melilite-type Ba2ZnGe2OS6 by r2SCAN meta-GGA -> average electron effective mass 0.31 m₀
Y8SbAs3Te4 [R-3m] by r²SCAN+rVV10 -> 450 nm reflectance 31 %, 550 nm reflectance 26 %, 633 nm reflectance 24 %, 650 nm reflectance 23 %